With PBE+U, we obtain for ZnCo2Mn2O8 [C2, monoclinic] a magnetic moment of 0.54 μ_B/atom.
With WC, we obtain for RhCo [R-3m] (+3% biaxial strain in the (0001) plane) a magnetic moment of 1.21 μ_B/atom.
With r2SCAN+D3(BJ)-ATM, we obtain for VW2NbS8 [Pmm2] a magnetic moment of 0.15 μ_B/atom.
Calculations on LiMn2O3 [C2/c] with PW91 (remark: not the ground state) yield a magnetic moment of 1.35 μ_B/atom.
Calculations on KYMo2O6 [P-6m2] with DFT-PBE yield a magnetic moment of 0.20 μ_B/atom.
Calculations on CuCrTaO4 [P4122] with DFT (r2SCAN) yield a magnetic moment of 0.00 μ_B/atom.
Calculations on CdMnSe2 [P3m1] with DFT-PBEsol yield a magnetic moment of 1.25 μ_B/atom.
With DFT-PBEsol, we obtain for cubic lanthanum cobaltite (at 6 gigapascals) a magnetic moment of 0.27 μ_B/atom. In the lab, LaCoO3 (phase not stated) shows a saturation moment per atom of 0.14 μB (film, 10 K, epitaxially strained on LSAT(111)).